Computed values

Formula	System	Theory	Remark	Result
heavily Tl-doped 4H-SiC (P6_3mc) with 2.78% substitution on the C sublattice (1.3×10²¹ cm⁻³)	neutral dopant in a periodic supercell, hexagonal site with 4 Si neighbors, undoped r2SCAN lattice parameters, 3m site symmetry, without SOC	HSE06 on r2SCAN geometries	not checked against measurements; another form is close in energy, and other methods may prefer it	total magnetic moment per dopant 1 μB; magnetic moment of the thallium atom 0.21 μB; spin magnetic moment on the atoms coordinating Tl 0.19 μB
rutile GeO2 (P42/mnm) with Ta on 2.08% of the Ge sites (7.5×10²⁰ cm⁻³)	periodic array of neutral dopants, at the undoped r2SCAN lattice, no spin-orbit coupling	LAK on r2SCAN geometries	not checked against measurements; dopant states pin the Fermi level, so the carrier count is an estimate	total magnetic moment per dopant 0.93 μB; magnetic moment of the tantalum atom 0.65 μB; spin magnetic moment on the atoms coordinating Ta -0.05 μB